Simulation summary

## tin zinc oxide Sn₂ZnO₃ in P2₁/m, 2D sheet, N = 2 layers
HSE06@PBE results
computed E_g: 1.84 eV